Calculated properties

[r²SCAN] monoclinic hafnium oxide, interstitial H atom neighboring an interstitial F atom, total magnetic moment 1 μB for q = -1 and 0 μB for q = -2, metastable configuration at q = -2 (remark: one charge is never the lowest (negative U); the pair isn't bound at some charges; one charge would lose its carrier to a band; such values missed their lab check): reorganization energy in charge state -1, from the optimized geometry of charge state -2 = 0.51 eV, HR factor, q = -1, starting at the q = -2 geometry = 15, effective phonon frequency ħΩ for charge state -1 in the -1/-2 configuration coordinate diagram = 19 meV, effective phonon frequency ħΩ for charge state -2 in the -1/-2 configuration coordinate diagram = 19 meV